DFT results

At the SOGGA level, HfNb2Te6 (C2/m) shows a density of states within about 0.4 eV of the Fermi level of 0.570 states/eV per atom.
According to DFT (PBEsol), Ta incorporated on the Zr sublattice (site 1 of 2) in ScHfZr6 (P-6m2) (substituted fraction x = 1/18) has a density of states within about 0.4 eV of the Fermi level of 0.990 states/eV per atom.
At the HSE03 level, the (100) surface of InBi3Te4 (I4/mmm) (12.8 Å film) (remark: doubtful: it includes the strain energy of another functional's geometry) shows a surface energy of 0.18 J/m2.
According to BLYP, HfPdAu2 (Pmmn) has a theoretical band gap of 0.00 eV.
At the HSE06 hybrid DFT level, the (001) surface of La2Pd2Au3 (C2/m) (6.7 Å thick) (remark: doubtful) shows a density of states within about 0.2 eV of the Fermi level of 0.695 states/eV per atom.
According to r2SCAN meta-GGA, a neutral Si antisite on the Ge site in ordered Si0.5Ge0.5 (Pmmn) (supercell size: 32 atoms) has a mean outward shift of the defect site's first shell of neighbours of -0.038 Å and a largest shift of a host atom of 0.040 Å.
At the HSE06 hybrid DFT level, the (110) surface of NbMnIrAl (F-43m) (6.4 Å thick) shows a magnetic moment of 0.67 μB/atom.
At the HSE06 hybrid DFT level, a neutral Sc monovacancy in ScPd2Ag (P4/mmm) (supercell size: 32 atoms) shows a density of states within about 0.4 eV of the Fermi level of 0.134 states/eV per atom.